- La1 Nb7 O19 (space group P321, no. 150), inner-shell 3d5/2 electrons of Nb atoms: DFT-HSE06 core-electron binding energy (CEBE) measured from the VB top 203.43 eV